Calculated properties

| compound | symmetry | functional | result |
|---|---|---|---|
| α-BiB3O6 | C2 | HSE | calculated least direct gap 5.75 eV |
| NaInV2Cl6 | P312, no. 149 | r²SCAN | calculated least direct gap 2.29 eV |
| Ca2YRuO6 | Cmc2_1, no. 36 | r²SCAN | calculated least direct gap 0.87 eV |
| MgMnF6 | R-3 | r2SCAN+U | calculated least direct gap 3.56 eV |
| Sr3TeS2 | P-3m1, no. 164 | HSE | calculated least direct gap 3.02 eV |
| NiFe2Cl8 | C2/m | r2SCAN+U | calculated least direct gap 1.86 eV |
| NaSrP | P-62m, no. 189 | HSE | calculated least direct gap 2.00 eV; density 3.10 g/cm³; energy above competing phases -74 meV/atom |
| NaBaTeF | P4/nmm | HSE | calculated least direct gap 3.56 eV |